Calculated properties

| Crystal | Symmetry | Functional | Result |
|---|---|---|---|
| HfNbGe | I4/mmm | DFT (r2SCAN) | ⟨q$_{Bader}$⟩(Hf) 1.39 e; ⟨q$_{Bader}$⟩(Nb) 0.38 e; ⟨q$_{Bader}$⟩(Ge) -1.77 e |
| Y$_3$Ru$_2$Rh | Cmmm | DFT (r2SCAN) | perceptual lightness L* 72; CIE 1976 a* coordinate 2; CIELAB b* 9; chroma C* 9 |
| Ca2CuN2 | I4/mmm | hybrid DFT (HSE06) | calculated band-gap energy 0.0 eV |
| YCuTeS | P2$_1$/c | DFT (r2SCAN) | electron DOS effective mass 1.1 m_e; effective conduction band density of states (300 K) 2.8e+19 cm^-3; energy distance from the lowest conduction band to the next 1.04 eV; effective hole mass 0.63 m_e; m$_h$* (DOS) 0.86 m_e; hole effective density of states (Nv) at 300 K 2e+19 cm^-3 |
| SbSBr | Pnma | r2SCAN+rVV10 | linear pressure coefficient of E$_g$ -48.3 meV/GPa; calculated V(dE_g/dV) 1.09 eV; calculated volume deformation potential of the minimum direct band gap -0.05 eV; bulk modulus (K) 22.6 GPa |
| MgAu$_2$ | I4/mmm | DFT (r2SCAN) | enthalpy of formation -0.5 eV/atom |
| Tl$_2$YbP$_2$S$_7$ | C2/m | r2SCAN+rVV10 | calculated band-gap energy 0.1 eV |
| La$_5$Cu$_5$O$_{13}$ | P4/m | DFT (r2SCAN) | lanthanum 5d occupation number per atom 1.2; mean energy of the filled lanthanum 5d states measured from the Fermi level -3.95 eV; lanthanum 4f occupation number per atom 0.2; mean energy of the filled lanthanum 4f states measured from the Fermi level -2.88 eV; copper 3d occupation number per atom 9.2; mean energy of the filled copper 3d states measured from the Fermi level -3.10 eV |
| Sc2GaP | Cmcm | DFT (r2SCAN) | perceptual lightness L* 74; CIE 1976 a* coordinate 0.00; CIELAB b* 0.00; chroma C* 0.00 |
| LaPdGeSi$_2$ | I4mm | DFT (r2SCAN) | spectral reflectance R(λ) at 450 nm 54 %; spectral reflectance R(λ) at 550 nm 55 %; spectral reflectance R(λ) at 633 nm 58 %; spectral reflectance R(λ) at 650 nm 57 % |
| YUPt$_6$ | P4/mmm | DFT (r2SCAN) | enthalpy of formation -1.0 eV/atom |
| MoCrPt$_6$ | P4/mmm | DFT (r2SCAN) | magnetic moment per atom 0.6 μB per atom |
| C$_{13}$H$_{10}$F$_2$N$_2$O$_3$ | P$\bar{1}$ | r2SCAN+rVV10 | ⟨q$_{Bader}$⟩(C) 0.42 e; ⟨q$_{Bader}$⟩(H) 0.24 e; ⟨q$_{Bader}$⟩(O) -1.25 e; ⟨q$_{Bader}$⟩(N) -1.35 e; ⟨q$_{Bader}$⟩(F) -0.69 e |
| Ca$_2$CuSn$_3$ | Pmm2 | DFT (r2SCAN) | copper 3d occupation number per atom 9.8; mean energy of the filled copper 3d states measured from the Fermi level -3.29 eV; tin 5s occupation number per atom 1.5; mean energy of the filled tin 5s states measured from the Fermi level -7.81 eV; tin 5p occupation number per atom 3.4; mean energy of the filled tin 5p states measured from the Fermi level -2.64 eV |
| NiPt2Cu2 | C2/m | DFT (r2SCAN) | stiffness matrix element C$_{44}$ 81.7 GPa; stiffness matrix element C$_{55}$ 55.7 GPa; stiffness matrix element C$_{66}$ 91.3 GPa; stiffness matrix element C$_{15}$ 38.4 GPa; stiffness matrix element C$_{25}$ -5.1 GPa; stiffness matrix element C$_{35}$ -20.9 GPa |
| RhPd$_3$Cu$_{12}$ | P4/mmm | DFT (r2SCAN) | average interband ε₂ between 800 and 2500 nm 25 |